Computed values

pristine Ru(0001), C atom (bonded to O and Ru, and to 3 Ru of the surface; one of 3 alike) of intact adsorbed tricarbonyl(1,3-cyclohexadiene)ruthenium, coverage 0.99 per nm² / r2SCAN ΔSCF on r2SCAN+rVV10 geometries (remark: its lab check passed, but had no case like this; at best metastable, as a reacted form is lower) / core-level C 1s binding energy (from the Fermi level, calibrated to one measured line) 285.38 eV